DFT results

According to PBEsol on HSE06 geometries, chlorine incorporated on the oxygen sublattice adjacent to fluorine incorporated on the oxygen sublattice in monoclinic ZrO2 (No. 14) (charge +1, spin 1/2, on the O site with 3 Zr at a mean 2.09 Å and the O site with 3 Zr at a mean 2.09 Å, about C1 symmetry, nucleus: Cl with 3 Zr at 2.45 to 2.64 Å, 1 F at 2.61 Å and 3 O at 2.69 to 2.79 Å, part of the defect, 2.45 Å from the atom with the most spin) (remark: the isotropic part lacks core polarization; in a test radical the isotropic part was over 25% off the all-electron value) has an isotropic part of the ³⁵Cl hyperfine interaction of -1.23 MHz and a ³⁵Cl dipolar hyperfine constant T (A∥ = a_iso + 2T) of 0.95 MHz.